According to GGA-PBEsol, gallium substituting for palladium (Ga_Pd) in MoSi2-type Ti2Pd (I4/mmm, #139) (1 in 9) has a DOS within ~0.4 eV of EF of 0.810 states/eV per atom.

According to vdW-DF-cx, iron substituting for manganese (Fe_Mn) (4-fold site) in Mn5NiS8 (I-4m2, #119) (1 in 10) has a DOS within ~0.4 eV of EF of 0.588 states/eV per atom, a spin polarization near the Fermi level of -17.22 %, a M_tot per cell of 12.45 μB and a largest atomic spin magnetic moment of 3.244 μB.